Calculated properties

At the r2SCAN+rVV10 level, the methanol/Ni(100) adsorption system with a clean substrate surface (associative (non-dissociative) adsorption at 1.04 nm⁻²) shows a distortion energy of the surface on adsorption of 0.09 eV, an adsorbate distortion energy of 0.05 eV, an adsorbate-slab interaction energy, excluding deformation energies of -1.17 eV, an E_ads,nl (nonlocal dispersion part of the adsorption energy) of -0.24 eV, a ΔZPE_ads of 0.05 eV and a highest harmonic wavenumber of the adsorbate of 3584 cm^-1.
At the rev-vdW-DF2 on r2SCAN+rVV10 geometries level, the reaction W-O + H2O → W-OH + H-O of one molecule with one W-O bond in amorphous WO3 (at one 1.76 Å bond picked for a low transition state, with the attacked W bonded to 5 O, and the leaving O to 2 W at an angle of 126° to the bond) (remark: barely checked against measurements; a learned potential made the glass; other bonds change too; its cells are open ones, with large voids; probably about 0.2 eV too low, to judge by coupled cluster on molecules; the search is unsure in glasses with a metal) shows a transition-state energy relative to the gas-phase molecule and pristine glass of -0.32 eV and an activation energy relative to the molecule's lowest-energy state next to the bond of 0.39 eV.
According to harmonic transition-state theory on rev-vdW-DF2, MoBr4* → MoBr3* + Br* on Mo(110) precovered with 10.7 NH/nm² (slab area 1.12 × 10⁻¹⁴ cm² per cell) (remark: this method missed its lab check on clean surfaces' barriers; may be too fast, as any rise to the separated fragments isn't counted) has a log10 of the unblocked reaction probability per gas-surface encounter at 300 °C (no blocking by the layer) of 0.0.
At the B3LYP-D4/C-PCM with 12 explicit outer waters level, [Rh(NH2OH)(H2O)5]³⁺ dissolved in water (octahedral, singlet, ligand bound by 1 amine N, protonated at O on N; ligand, in any protonation state: hydroxylamine) shows an average bond distance between Rh and the amine N of the ligand of 2.044 Å, an average rhodium–water bond length of 2.061 Å, a number of hydrogen bonds donated to outer-sphere water molecules of 11 and a number of hydrogen bonds accepted from outer-sphere water molecules of 4.
At the DD-RSH-CAM level, interstitial Pd in HfZrO4 [P21] (an ordered alloy) (remark: a lower state may be missing; this method missed its lab check on levels) shows a FWHM at 300 K of the luminescence from electron capture by a centre of charge +2 of 0.81 eV.
According to HSE06 on r2SCAN+rVV10 geometries, Sc,H-codoped polar orthorhombic ZrO2 (Pca2₁) with Sc on 3.12% of cation sites and H on 1.56% of anion sites (σ = 0, Zr31ScO63H SQS (one configuration), lowest path found for P reversal of 32 f.u., no constraint on the path) has a theoretical bandgap (at the transition state) of 5.6 eV.
According to RPBE, diffusion of the pair of substitutional S and a vacancy on Si sites along the coincidence interface of Si-terminated NiSi2(111) with O-terminated α-quartz SiO2(0001) (7:4 surface unit cells, twist angle 19.1°, in-plane strain in SiO2 of 2.4% and 2.4%) (remark: the same calculation in r2SCAN missed its lab check; an idealized interface; metastable, as the host can rebuild around the defect) has a segregation energy relative to the same defect in bulk NiSi2 (negative = favourable) of -1.26 eV.
According to LC-ωPBE-D3(BJ)/SMD//B3LYP-D4, H2PO4⁻-induced splitting of WO2(OH)-OWO2OH (WO3 model cluster) at its W–O bond under aqueous conditions (extra explicit waters: 3, etchant: 1 M, path: new group binds to the metal first) (remark: this method missed its lab check; includes the metal's uptake of water; the metal may hold too few waters; forms with a further bridge, which can be much lower, were left out) has a relative Gibbs energy of the post-reaction complex (25 °C, separated reactants as zero) of -60.1 kJ/mol.
At the dielectric-dependent r2SCAN hybrid on r2SCAN geometries level, interstitial O at the As core of the perfect 60° dislocation in GaAs [F-43m] (Burgers vector 1/2⟨110⟩, line along ⟨110⟩, glide plane (111), core structure: glide set, with a 5/7 ring and a single period, one defect per 16.0 Å of line) (remark: the same calculation in r2SCAN missed its lab check in Si) shows a binding energy to the dislocation in charge state 0 (positive = attractive) of 1.09 eV.
At the harmonic transition-state theory on RPBE//rev-vdW-DF2 level, the reaction Ni(dmap)2* → Ni(dmap)* + dmap* on Al/Ni-terminated NiAl(110) precovered with 1.8 CH3CH(CH2)CH3 per nm² (1.64 nm² cell, dmap: 1-dimethylamino-2-propoxide) (remark: the path may rise further; any barrier to entering the layer is left out; only an estimate, as no saddle converged; may be too fast, as any rise to the separated fragments isn't counted; DFT didn't follow the whole path) shows a log10 of the unblocked reaction probability per gas-surface encounter at 300 °C (no blocking by the layer) of -6.9.
At the HSE06 level, an O vacancy near the SiO2 interface on the polar faces of 4H-SiC (model 3) (0.6 Å into the amorphous SiO2 from interface 2, the C face, (000-1), of 4H-SiC against SiO2, total charge +1, reaction: among the atoms of Si-H-C, a step that breaks C-H and Si-H and forms C-Si and O-H) (remark: one path at one site in one model; the reactants have a lower arrangement; the products have a lower arrangement; not checked against measurements) shows an EFS − EIS of -0.45 eV.
At the RPBE at r2SCAN's lattice level, Mg on B's site next to interstitial H in BN [F-43m] (charge 0, nearly C3v symmetry) shows a d(H–N) at the defect of 1.000 Å and a H···A distance (A = nearest acceptor faced by the defect H, here N) of 1.704 Å.
According to HSE06, a complex of one nitrogen vacancy and 2 hydrogen atoms near the interface of Al2O3 on GaN(0001) (1.5 Å inside GaN from interface 1, Al2O3/GaN on the (0001) Ga face) (remark: one site in one model; the passivant doesn't stay bonded at the defect; the defect moves or rebonds away from this site; includes a wider rearrangement of the stack; its depth differs with its charge; this method missed its lab check) has a Fermi level position above the GaN VBM where the stable charge state changes between +5 and +3 of 1.40 eV and a Fermi level position above the GaN VBM where the stable charge state changes between +3 and +1 of 1.95 eV.
At the rev-vdW-DF2 level, ScCp2Cl adsorbed on Al/Sc-terminated Al3Sc(111) precovered with 6.9 CH3 per nm² (slab area 2.03 × 10⁻¹⁴ cm² per cell) (remark: this method missed its lab check on clean surfaces) shows a ΔE_ads (negative for stable adsorption) of -0.77 eV.
At the r2SCAN+rVV10 level, the band of the symmetric C-H stretch of CH3 bonded to Si (3 modes per cell) at the reacting site before the step O-SiMe3* + WF6 → O-WF5* + SiMe3F (earlier: SiMe3(NMe2) binds at O-H and loses NMe2 as HNMe2) on SiO2(101) (α-cristobalite, 4.9 single silanols/nm²) (computational cell 1.6 nm² in area) (remark: such values missed their lab check in r2SCAN+rVV10) shows an intensity-weighted harmonic frequency ΣI_iω_i/ΣI_i of 3008 cm^-1, an anharmonic frequency (Morse estimate) of 2882 cm^-1 and a harmonic frequency with H replaced by D of 2162 cm^-1.
At the HSE06 level, V_Ga near the interface of Al2O3 with the As-terminated (001) face of In0.5Ga0.5As (interface 1 (Al2O3 on the upper As-terminated (001) face of In0.5Ga0.5As), 5.4 Å into In0.5Ga0.5As, bonded to 4 As) (remark: one site in one model; one charge is only metastable; the defect moves or rebonds away from this site; this method missed its lab check; includes rebonding) shows a mass-weighted distortion ΔQ (+2/+1) of 14.6 amu^½ Å.